Computed values

| compound | symmetry | system | method | electron band mass [mₑ] |
|---|---|---|---|---|
| triclinic C9H5N | #2 | (001)-plane biaxial strain: -0.75% | r2SCAN+D3(BJ) | 1.34 |